First-principles data

[r2SCAN] LaO2 [Fm-3m]: density of states within about 0.2 eV of the Fermi energy = 1.902 states/eV per atom, average Fermi velocity = 1.629 10⁵ m/s, energy relative to the Immm phase = 274.9 meV per atom
[LDA] AgIn2Sn [Cm] (remark: doubtful): density of states within about 0.2 eV of the Fermi energy = 0.424 states/eV per atom